DFT results

Compound	Space group	System	Method	Remark	Result
zinc-blende BP	F-43m	Ta on B's site, neutral, 2 unpaired electrons, 1e20 defects/cm³	HSE06 (partly with r2SCAN force constants) + T-matrix and Boltzmann transport	the same calculation in r2SCAN missed its lab check; leaves out scattering by the defect's spin or reorientation; from a small supercell, whose images affect the defect strongly	mean phonon-defect scattering rate from the force-constant change alone (1.5 THz) 0.22 ns⁻¹; mean phonon-defect scattering rate from the force-constant change alone (2 THz) 0.71 ns⁻¹; mean phonon-defect scattering rate from the force-constant change alone (3 THz) 4.2 ns⁻¹; mean phonon-defect scattering rate from the force-constant change alone (4 THz) 19 ns⁻¹; mean phonon-defect scattering rate from the force-constant change alone (6 THz) 190 ns⁻¹; mean phonon-defect scattering rate from the force-constant change alone (8 THz) 200 ns⁻¹
vacancy-compensated Sr-doped Pca2₁ HfO2, Sr on 3.12% of cation sites and vacancies on 1.56% of O sites	-	(111) thin film under -1% biaxial strain, one quasirandom Hf31SrO63 supercell	r2SCAN+rVV10	-	effective coordination number of Sr 6.3; mean bond length of Sr 2.427 Å; effective coordination number of Hf 6.7; mean bond length of Hf 2.122 Å; effective coordination number of O 3.4; mean bond length of O 2.123 Å
gas-phase reaction BMe2(OPh) → BMe2 + OPh	-	-	a collision-limit estimate on ωB97M(2)//PBE0-D3(BJ)	not checked against measurements	log10 of an upper bound on the high-pressure rate constant in s⁻¹ (200 °C) -35.7; log10 of an upper bound on the high-pressure rate constant in s⁻¹ (300 °C) -26.0; log10 of an upper bound on the high-pressure rate constant in s⁻¹ (400 °C) -19.2
thermal atomic layer deposition of Ru on Ru(0001) from RuO4 and CH3OH, with RuO4 dosed first	-	doses: 10 Pa for 2 s then 100 Pa for 10 s, with 5 s purges	a mean-field microkinetic model on optB88-vdW//rev-vdW-DF2 (worse than guessing on published processes)	this model missed its lab check; no growth of Ru, with solid RuO2 favoured; that may be false, as this functional puts deposition too far uphill; not yet steady	net Ru growth per cycle (100 °C) 0.00 atoms/nm²
interstitial F in amorphous In-Ga-Zn oxide (In:Ga:Zn = 10:1:1)	-	at a site where it rests at charge -1 as a fluoride ion, with F bonded to In at 2.16 Å, In at 2.33 Å, In at 2.52 Å, Fermi level at the conduction band minimum, against ½F2	HSE06	a learned potential made the glass; not checked against measurements; one site in one model	formation energy (charge -1) -2.85 eV
zinc-blende InP	F-43m	Fe on In's site, neutral, 5 unpaired electrons, 1e20 defects/cm³	HSE06 (partly with r2SCAN force constants) + T-matrix and Boltzmann transport	the same calculation in r2SCAN missed its lab check; leaves out scattering by the defect's spin or reorientation	lattice thermal conductivity at 300 K (free paths limited by boundaries to 20 nm) 4.16 W/(m K); lattice thermal conductivity at 300 K (free paths limited by boundaries to 100 nm) 10.1 W/(m K); lattice thermal conductivity at 300 K (free paths limited by boundaries to 1000 nm) 23.4 W/(m K)
Cl on O's site in amorphous In-Zn oxide (In:Zn = 1:3)	-	at an O site originally bonded to Zn at 1.98 Å, Zn at 2.03 Å, Zn at 2.04 Å, In at 2.06 Å, Fermi level at the conduction band minimum, against ½Cl2 and ½O2	DD-PBE0	a learned potential made the glass; not checked against measurements; one site in one model	formation energy (charge +1) 1.94 eV
Al(CH3)I2/Mo(110)	-	-	optB88-vdW//rev-vdW-DF2	the same calculation in rev-vdW-DF2 missed its lab check on binding energies; a bond is so stretched that an adsorbate may be little more than its pieces; a pose with a barely broken bond is lower; some starts fell apart, so it may be short-lived	harmonic free energy of adsorption at 10 Pa (200 °C) -2.63 eV; harmonic free energy of adsorption at 10 Pa (300 °C) -2.35 eV; harmonic free energy of adsorption at 10 Pa (400 °C) -2.08 eV
Hf2Be17	R-3m	r2SCAN structure	LAK + Boltzmann transport with a constant mean free path	the same calculation in r2SCAN missed its lab check	apparent carrier density from the size of the mean Hall coefficient at 295 K 2.22 ×10²² cm⁻³; Hall mobility at 295 K per nm of mean free path 1.54 cm²/(V s)
Ga-substituted m-phase Hf0.5Zr0.5O2 (P21/c) with a Ga cation fraction of 6.25% and a compensating O-vacancy fraction of 1.56%	-	lattice-matched to the polar phase's (111) plane under -2% biaxial strain, own minimum-energy orientation, cation disorder from a single Hf15Zr15Ga2O63 SQS	r2SCAN+rVV10	the monoclinic phase is strongly distorted	effective coordination number of Ga 4.8; mean bond length of Ga 1.948 Å; effective coordination number of Hf 6.3; mean bond length of Hf 2.109 Å; effective coordination number of Zr 6.2; mean bond length of Zr 2.117 Å
amorphous ternary oxide containing indium and gallium in a mole ratio of 2 to 1	-	O atom (bonded to 3 In and 1 Ga; 2.58 Å from the defect) at an O vacancy holding two H (charge 0; as two H on metals; the missing O was bonded to 3 In and 1 Ga; nearest metals Ga at 1.9 Å, In at 2.2 Å, In at 2.3 Å, In at 2.5 Å and In at 3.4 Å)	r2SCAN	such values missed their lab check; a learned potential made the glass	quadrupole coupling C_Q of ¹⁷O -2.96 MHz; field-gradient asymmetry η 0.47
hydroxylated α-Al2O3(0001) surface with 15.3 bridging OH groups per nm²	-	O atom (in C2F3O2; bonded to C, and to Al of the surface) of the adsorbed product of the step OH* + CF3COOH → O2CCF3* + H2O, coverage 0.73 × 10¹⁴ cm⁻²	HSE06 ΔSCF on r2SCAN+rVV10 geometries	not checked against measurements; the product may have lower forms	core-level O 1s binding-energy shift (relative to O bonded to C in gaseous CF3COOH) -2.81 eV
amorphous In-Ga-Zn-O (In:Ga:Zn = 4:2:3)	-	O atom (of those within 4 Å) whose 1s level changes most at an O vacancy holding one H (charge -1; with two electrons trapped on metals)	LAK ΔSCF on r2SCAN geometries	not checked against measurements; a learned potential made the glass; most sites may ionize in a larger cell; some sites include a lasting rearrangement of the glass; most sites are probably less stable than at charge +1	scatter (1σ) of the core-level O 1s binding-energy shift (over 15 sites) 0.56 eV
the gas-phase reaction P(iPr)3 → PH(iPr)2 + propene	-	-	PBE0-D3(BJ)	not checked against measurements	reaction enthalpy at 298 K 98.5 kJ/mol; reaction entropy at 298 K and 1 bar 190 J/(mol K)
N(Si)2 dangling-bond defect near the interfaces of Si3N4 with the polar faces of Al0.25Ga0.75N	-	3.3 Å into the amorphous Si3N4 from interface 1, the metal face, (0001), of Al0.25Ga0.75N against Si3N4, total charge 0, reaction: N-H + H′2 → N-H′ + HH′	r2SCAN	one path at one site in one model; not checked against measurements	energy of the initial state relative to the neutral passivated site alone and H2 in the gas 0.46 eV; energy of the transition state relative to the neutral passivated site alone and H2 in the gas 2.29 eV; energy of the final state relative to the neutral passivated site alone and H2 in the gas 0.46 eV
reaction TaBr4(g) + e⁻ → TaBr3(g) + Br⁻(g)	-	-	B2GP-PLYP-D3(BJ)//ωB97X-D3(BJ)	not checked against measurements; a ground state's spin is unsure	thermochemical threshold energy at 0 K 0.75 eV
diamond cubic silicon	Fd-3m	vacancy-Ga pair (VSi–GaSi), total magnetic moment 0 μB for q = +1 and 1 μB for q = 0	DD-r2SCAN	-	transition level above valence band (+1/0) 0.23 eV; transition level below conduction band (+1/0) 0.92 eV
gadolinium- and germanium-doped Pca2_1 Hf0.5Zr0.5O2 with the two dopants on 12.5% and 6.25% of the cation sites respectively and 3.12% of the O sites vacant for charge compensation	-	cell and ions relaxed to zero stress, single Hf13Zr13Gd4Ge2O62 SQS cell	r2SCAN+rVV10	-	mean Bader charge of Gd 2.22 e; mean Bader charge of Hf 2.72 e; mean Bader charge of Zr 2.68 e; mean Bader charge of Ge 2.48 e; mean Bader charge of O -1.36 e
Pt(111)/wz-Al0.67Sc0.33N(0001)/Pt(111) heterostructure under short-circuit conditions	-	16 cation monolayers, alloy ordered with zigzag chains of the minor cation, misfit taken up by straining the fcc Pt, atomically abrupt interfaces, no domain walls, numbering starts at the interface with negative polarization charge	r2SCAN+rVV10	not checked against measurements	out-of-plane polar cation-anion offset in cation plane 13 0.51 Å; out-of-plane polar cation-anion offset in cation plane 14 0.51 Å; out-of-plane polar cation-anion offset in cation plane 15 0.51 Å; out-of-plane polar cation-anion offset in cation plane 16 0.56 Å
D022 Al3Hf	-	(001)-oriented D0_22 single crystal, current in the (001) plane at 90° to [100], completely diffuse boundary scattering at the surfaces	r2SCAN + a Boltzmann size-effect model	not checked against measurements; its bulk resistivity comes from a calculation that missed its lab check	square-wire resistivity at 295 K (5 nm wide) 44.3 μΩ cm; square-wire resistivity at 295 K (10 nm wide) 26.8 μΩ cm; square-wire resistivity at 295 K (20 nm wide) 17.7 μΩ cm
orthorhombic GaLi2	Cmcm	r²SCAN meta-GGA geometry, axes labelled b, a, c from longest to shortest	r2SCAN with spin–orbit coupling	-	product ρλ of resistivity and mean free path (constant mean free path, along a) 16.8 ×10⁻¹⁶ Ω m²; product ρλ of resistivity and mean free path (constant mean free path, along b) 21.4 ×10⁻¹⁶ Ω m²; product ρλ of resistivity and mean free path (constant mean free path, along c) 11.8 ×10⁻¹⁶ Ω m²; product ρλ of resistivity and mean free path (constant mean free path, from the conductivity's mean over directions) 15.7 ×10⁻¹⁶ Ω m²
TMS-functionalized α-cristobalite SiO2(101) with 2.4 O-TMS and 2.4 OH per nm²	-	F atom (bonded to Si of the surface; accepting an H bond from O) of reacted SiF4 (split into CH3F3Si (with CH3 from the slab, with no bond to the surface) and F (on Si)), coverage 0.61 × 10¹⁴ cm⁻²	PBEsol ΔSCF on r2SCAN+rVV10 geometries	not checked against measurements; one of several forms of this termination; other products may be lower	core-level F 1s binding-energy shift (relative to F bonded to Si in gaseous SiF4) -2.97 eV
gaseous SnH3F	-	-	PBE0-D3(BJ)	-	Sn-H distance (centre to ligand) 1.703 Å; Sn-F distance (centre to ligand) 1.928 Å; intrinsic atomic orbital charge on the central Sn 1.06 e; Bader charge on the central Sn 1.73 e
amorphous In-Ga-Zn-O (In:Ga:Zn = 1:1:4)	-	Ga atom (neighbours O at 1.83, 1.84 and 1.84 Å; H at 1.65 Å; nearest metal Zn at 2.88 Å; 1.65 Å from the defect) at an O vacancy holding one H (charge -1; as H on metal; the missing O was bonded to 1 Ga and 2 Zn; nearest metals Ga at 1.9 Å, Zn at 2.0 Å, Zn at 2.5 Å, Zn at 3.5 Å and Zn at 3.6 Å)	r2SCAN ΔSCF	not checked against measurements; a learned potential made the glass; metals trap two of the electrons, and in HSE06 such forms are almost never as stable as charge +1; includes a lasting rearrangement of the glass; without the cell's charged background, about 0.2 eV higher per unit of positive charge	core-level Ga 2p binding-energy shift (relative to its element's mean in the defect-free film) 0.16 eV
non-crystalline InGaZnO4	-	O atom (bonded to 3 In and 1 Zn; 2.58 Å from the defect) at interstitial H (charge +1; as a hydroxyl; nearest metals Zn at 2.4 Å, In at 2.7 Å, In at 2.9 Å, Zn at 2.9 Å and In at 2.9 Å)	r2SCAN	not checked against measurements; a learned potential made the glass; includes a lasting rearrangement of the glass; without the cell's charged background, about 0.2 eV higher per unit of positive charge; with the core hole its sign may differ	initial-state O 1s binding-energy shift (relative to its element's mean in the defect-free film) -0.17 eV; initial-state O 1s binding-energy shift (relative to the same atom without the defect) 0.00 eV
borophosphosilicate glass with three B and two P to 14 Si (modelled as Si28B6P4O75)	-	one HF molecule, at one cell's bottleneck, in a ring of 6 Si, 1 B and 7 O atoms, centred 1.99 Å from the nearest atom of the undisturbed glass, closest contact H to O 1.60 Å	transition-state theory on r2SCAN+rVV10	not checked against measurements; the glass is a bond-switching model; may hold only below about 10^1 Pa; for the intact gas, which may also react with the glass; uncertain by an order of magnitude or more; a real film may be far more permeable	log10 of the permeability in mol/(m s Pa) (that cell's, dilute gas, 25 °C) -20.1
MoI* on the Si-terminated hexagonal MoSi2(10-11) surface	-	-	rev-vdW-DF2	-	shortest bond from adsorbate Mo to surface Si 2.32 Å; shortest bond from adsorbate Mo to surface Mo 2.65 Å; Mo-I bond length within the adsorbate 2.62 Å
4H-SiC	P63mc	interstitial Co, net spin 2 μB at charge +1 and 1 μB at charge 0, in a metastable form at charge 0	HISS	one charge is never the lowest (negative U); a lower electronic state was found; such values missed their lab check	relaxation energy (charge +1, from the geometry of charge 0) 1.23 eV; relaxation energy (charge 0, from the geometry of charge +1) 0.99 eV
CHNH2* dissociation into NH2* and CH* on W(110)	-	-	r2SCAN+rVV10//rev-vdW-DF2	not checked against measurements	reaction energy (each species adsorbed separately) -1.70 eV
gas-phase reaction Cu(NEtMe) → CuH + MeN=CHMe	-	-	ωB97M-V//PBE0-D3(BJ)	not checked against measurements	activation enthalpy at 298 K (one step) 130.5 kJ/mol; Gibbs energy of activation at 298 K and 1 bar (one step) 131 kJ/mol; Gibbs energy of activation at 500 K and 1 bar (one step) 132 kJ/mol; Gibbs energy of activation at 700 K and 1 bar (one step) 132 kJ/mol
SiCl4 adsorbate on a clean GaP(110) substrate	-	molecularly adsorbed at 0.80 per nm²	RPBE-D3//r2SCAN+rVV10	the same calculation in r2SCAN+rVV10 missed its lab check; at best metastable, as a reacted form is lower in r2SCAN+rVV10	adsorption energy (negative if bound) -0.39 eV
transition state in the aqueous cleavage of the Si-H bond of Si(SiH3)3-H (a cluster model of silicon) by water (helped by H3PO4)	-	3 further explicit waters, etchant at 1 mol/L, direct path with no adduct; at this point: Si-O forms, Si-H breaks and 4 H transfers	ωB97M-V/SMD//B3LYP-D4	-	Si-H Wiberg bond order (bond to the leaving group) 0.38; intrinsic atomic orbital charge on the central Si 0.24 e; intrinsic atomic orbital charge on the leaving H -0.24 e; Si-O Wiberg bond order (forming bond) 0.35